Si (elemental silicon), vacancy–oxygen complex (V_Si–O_i), charge +1, spin 1/2, about C2v symmetry, nucleus: Si with 4 Si at 2.35 Å, 3.86 Å from the atom with the most spin, mean of 2 alike by HSE (remark: the isotropic part lacks core polarization) -> eigenvalue of A(²⁹Si) closest to zero -7.51 MHz, intermediate-magnitude principal value of the ²⁹Si hyperfine tensor -9.43 MHz, ²⁹Si A-tensor eigenvalue of greatest magnitude -10.6 MHz
4H-carborundum, interstitial iron, 4H polytype, charge +1, spin 3/2, about C3v symmetry, nucleus: Si with 4 C at 1.81 to 2.01 Å and 1 Fe at 2.15 Å, 2.15 Å from the atom with the most spin, mean of 3 alike by HSE (remark: the isotropic part lacks core polarization) -> eigenvalue of A(²⁹Si) closest to zero 6.54 MHz, intermediate-magnitude principal value of the ²⁹Si hyperfine tensor 7.94 MHz, ²⁹Si A-tensor eigenvalue of greatest magnitude 8.55 MHz
α-quartz silicon(IV) oxide (space group P3_221), magnesium incorporated on the silicon sublattice, charge -1, spin 1/2, about C1 symmetry, nucleus: Si with 4 O at 1.60 to 1.65 Å, 1.65 Å from the atom with the most spin by HSE (remark: HSE06, which gave the structure, may spread the hole too far; the isotropic part lacks core polarization) -> eigenvalue of A(²⁹Si) closest to zero 32.4 MHz, intermediate-magnitude principal value of the ²⁹Si hyperfine tensor 35.6 MHz, ²⁹Si A-tensor eigenvalue of greatest magnitude 35.9 MHz
beta-Si3N4 (space group P63/m), Ge on N's site, charge 0, spin 1/2, on the N site with 3 Si at a mean 1.73 Å, about C3h symmetry, nucleus: Si with 4 N at 1.74 to 1.76 Å, 3.37 Å from the atom with the most spin, mean of 6 alike by HSE (remark: this charge is never the stable one; the isotropic part lacks core polarization) -> eigenvalue of A(²⁹Si) closest to zero 1.89 MHz, intermediate-magnitude principal value of the ²⁹Si hyperfine tensor 2.57 MHz, ²⁹Si A-tensor eigenvalue of greatest magnitude 2.82 MHz